{"formula": "monoclinic BiSc4SeTe2", "sg": "No. 10", "xc": "r2SCAN", "volume-normalized absorption cross section of a small nanosphere in water (400–700 nm) [μm²/μm³]": 16, "volume-normalized absorption cross section of a small nanosphere in water (700–1350 nm) [μm²/μm³]": 11}
{"formula": "Hf2SeS2", "sg": "Immm", "xc": "r2SCAN", "volume-normalized absorption cross section of a small nanosphere in water (400–700 nm) [μm²/μm³]": 21, "volume-normalized absorption cross section of a small nanosphere in water (700–1350 nm) [μm²/μm³]": 12}
{"formula": "PrPdIn", "sg": "P-62m", "xc": "r2SCAN", "volume-normalized absorption cross section of a small nanosphere in water (400–700 nm) [μm²/μm³]": 16, "volume-normalized absorption cross section of a small nanosphere in water (700–1350 nm) [μm²/μm³]": 6.5}
{"formula": "HfZr3W8", "sg": "R3m", "xc": "r2SCAN", "volume-normalized absorption cross section of a small nanosphere in water (400–700 nm) [μm²/μm³]": 9.4, "volume-normalized absorption cross section of a small nanosphere in water (700–1350 nm) [μm²/μm³]": 3.3}
{"formula": "SrCu6Si2", "sg": "P4/mmm", "xc": "r2SCAN", "volume-normalized absorption cross section of a small nanosphere in water (400–700 nm) [μm²/μm³]": 21, "volume-normalized absorption cross section of a small nanosphere in water (700–1350 nm) [μm²/μm³]": 5.9}
{"formula": "tetragonal Mg2PdSn", "sg": "No. 123", "xc": "r2SCAN", "volume-normalized absorption cross section of a small nanosphere in water (400–700 nm) [μm²/μm³]": 19, "volume-normalized absorption cross section of a small nanosphere in water (700–1350 nm) [μm²/μm³]": 1.7}
{"formula": "ScPd5Sn", "sg": "P4/mmm", "xc": "r2SCAN", "volume-normalized absorption cross section of a small nanosphere in water (400–700 nm) [μm²/μm³]": 12, "volume-normalized absorption cross section of a small nanosphere in water (700–1350 nm) [μm²/μm³]": 3.3}
{"formula": "tetragonal Fe8Mn", "sg": "No. 139", "xc": "r2SCAN", "volume-normalized absorption cross section of a small nanosphere in water (400–700 nm) [μm²/μm³]": 13, "volume-normalized absorption cross section of a small nanosphere in water (700–1350 nm) [μm²/μm³]": 4.4}
{"formula": "Y2NiSi3", "sg": "Fmmm", "xc": "r2SCAN", "volume-normalized absorption cross section of a small nanosphere in water (400–700 nm) [μm²/μm³]": 13, "volume-normalized absorption cross section of a small nanosphere in water (700–1350 nm) [μm²/μm³]": 5.6}
{"formula": "tetragonal Pd4SrZn8", "sg": "No. 139", "xc": "r2SCAN", "volume-normalized absorption cross section of a small nanosphere in water (400–700 nm) [μm²/μm³]": 25, "volume-normalized absorption cross section of a small nanosphere in water (700–1350 nm) [μm²/μm³]": 3.4}
{"formula": "Y4SnPS2", "sg": "P2/m", "xc": "r2SCAN", "volume-normalized absorption cross section of a small nanosphere in water (400–700 nm) [μm²/μm³]": 16, "volume-normalized absorption cross section of a small nanosphere in water (700–1350 nm) [μm²/μm³]": 10}
{"formula": "hexagonal BaGa4Pt6", "sg": "No. 187", "xc": "r2SCAN", "volume-normalized absorption cross section of a small nanosphere in water (400–700 nm) [μm²/μm³]": 16, "volume-normalized absorption cross section of a small nanosphere in water (700–1350 nm) [μm²/μm³]": 4.8}
{"formula": "tetragonal Pd5SeSn", "sg": "No. 123", "xc": "r2SCAN", "volume-normalized absorption cross section of a small nanosphere in water (400–700 nm) [μm²/μm³]": 20, "volume-normalized absorption cross section of a small nanosphere in water (700–1350 nm) [μm²/μm³]": 5.0}
{"formula": "Ca2Ag3AlGe4", "sg": "P-4m2", "xc": "r2SCAN", "volume-normalized absorption cross section of a small nanosphere in water (400–700 nm) [μm²/μm³]": 15, "volume-normalized absorption cross section of a small nanosphere in water (700–1350 nm) [μm²/μm³]": 6.4}
{"formula": "FeRh2Pd", "sg": "R-3m", "xc": "r2SCAN", "volume-normalized absorption cross section of a small nanosphere in water (400–700 nm) [μm²/μm³]": 11, "volume-normalized absorption cross section of a small nanosphere in water (700–1350 nm) [μm²/μm³]": 2.4}
{"formula": "Hf2TiIrAu2Al3", "sg": "Amm2", "xc": "r2SCAN", "volume-normalized absorption cross section of a small nanosphere in water (400–700 nm) [μm²/μm³]": 15, "volume-normalized absorption cross section of a small nanosphere in water (700–1350 nm) [μm²/μm³]": 4.8}